We ran r²SCAN+rVV10 on monoclinic Sn11Si in C2 (remark: doubtful: it includes the strain energy of another functional's geometry) and found that its enthalpy of mixing ΔH_mix with respect to pure P43212 silicon and P43212 tin is 33.97 meV/atom.

We ran r²SCAN+rVV10 on triclinic SnSi3 in P1 (remark: doubtful: it includes the strain energy of another functional's geometry) and found that its enthalpy of mixing ΔH_mix with respect to pure P43212 silicon and P43212 tin is 94.77 meV/atom.